DFT results

Crystal; Symmetry; System; Method; Cell volume per atom [Å³ per atom]
Ba3BPO7; P63mc; -0.75% uniaxial strain along [0001]; PET-OMAD-S (machine-learned potential); 15.9
SrMgBr4; R-3m; -; PET-MAD-S 1.6 (machine-learned potential); 29.8